Pd12O6BrCl11 (C2, monoclinic), gap: HSE06, wavelength: 193, period: 100, width: 30, height: 150 by r2SCAN with the gap of HSE06, with independent particles → film's refractive index n at 193 nm 2.16, film's extinction coefficient k at 193 nm 1.16
Ba6Mg12Bi11Sb (P31m, trigonal) by r²SCAN → calculated band gap 1.1 eV
silicon carbide (Cmc2_1, orthorhombic) by r²SCAN → formation energy -0.3 eV/atom; vs observed: SiC (cubic, F-43m): formation enthalpy -65 kJ/mol
Nb19Ge5 (Pmmm) by r²SCAN → volume 17 Å³/atom
Mg3IrO6 (R-3) by r²SCAN (remark: without scattering by spins) → lattice thermal conductivity along a at 300 K by the Boltzmann equation in r2SCAN 5.59 W/(m K), lattice thermal conductivity along b at 300 K by the Boltzmann equation in r2SCAN 5.59 W/(m K), lattice thermal conductivity along c at 300 K by the Boltzmann equation in r2SCAN 5.12 W/(m K), mean lattice thermal conductivity with one isotope of each element at 300 K by the Boltzmann equation in r2SCAN 5.45 W/(m K), lattice thermal conductivity in its best direction at 300 K by the Boltzmann equation in r2SCAN 5.59 W/(m K)
Co2OsSi4 (I41/a), (103) surface, no spin by r²SCAN → work function 4.9 eV
Y4BiO4Te (P4/mmm, tetragonal) by r²SCAN → formation energy -3.1 eV/atom
Ra4Re6O19 (I23, cubic) by r²SCAN → calculated band gap 0.0 eV
Gd2RuN3 (Immm, orthorhombic) by r²SCAN → formation energy -1.2 eV/atom
BSeCl (P63mc) by r2SCAN+rVV10 → volume 19 Å³/atom
ordered Sn0.5Ge0.5Se (R3m, rhombohedral), temperature: 900, bands: hse06, carriers: electrons, doping: 19 by strained cells' levels (r2SCAN, without spin-orbit coupling) → electrons' deformation potential 2.5 eV
NiPdO2 (Pmmm, orthorhombic), temperature: 300 by HSE06 → lattice thermal conductivity along c at 300 K by the Boltzmann equation in HSE06 104.48 W/(m K), rise in the lattice thermal conductivity in HSE06 at 300 K with one isotope of each element 15.4 %
AgZn2GaSe4 (I-4) by r²SCAN → volume 24 Å³/atom
(112) YZrRh surface (Pnma, orthorhombic) by GGA-PBEsol → surface energy 1.5 J/m2
ZnIr2Se4 (Fd-3m), temperature: 600, bands: hse06, carriers: electrons, doping: 19 by AMSET without the carriers' screening of phonons (r2SCAN's bands fitted to HSE06's, with spin-orbit coupling) → Seebeck coefficient with 10¹⁹ electrons per cm³ at 600 K by AMSET -432 μV/K
RbSr10SnSb9 (Iba2, orthorhombic) by r2SCAN+rVV10 → formation energy -1.1 eV/atom